DFT results

At the DFT (r2SCAN) level, hafnium cobalt zinc germanide (HfCo4Zn2Ge) [P4/mmm] (in the HfRu4Zn2Ge lattice) shows a net magnetization of 0.36 μB per atom.